First-principles data

compound  space group  theory  ΔE_f [eV atom⁻¹]
U4MoCr  P6/mmm  DFT (LDA)  0.04